formula  space group  case  functional  remark  hole conductivity effective mass (directional harmonic mean) [mₑ]
CsICl6  R-3  -4.5% biaxial strain in the (0001) plane  mBJ  doubtful  3.325